Computed values

According to DFT (r2SCAN), BaAl2Se2Te2 in Cccm (+1% uniaxial strain along [100]) has an energy relative to the unstrained structure of 0.653 meV atom⁻¹ and a tension-positive uniaxial stress of 0.638 GPa. According to WC, zinc-blende MgSe in No. 216 ((110) biaxial strain, ε∥ = -2.25%, ε⊥ = 0) has an energy relative to the unstrained structure of 9.284 meV atom⁻¹ and a mean in-plane stress (negative in compression) of -2.611 GPa. At the DFT (PBEsol) level, Li6S2Se in No. 139 (-0.75% (001) biaxial strain) shows an energy relative to the unstrained structure of 0.503 meV atom⁻¹ and a mean in-plane stress (negative in compression) of -0.684 GPa. At the DFT (r2SCAN) level, ordered Mg0.5Cd0.5Se in No. 160 (under uniaxial strain of -3.6% in the [0001] direction, other dimensions fixed) shows an energy relative to the unstrained structure of 9.744 meV atom⁻¹ and a tension-positive uniaxial stress of -3.021 GPa.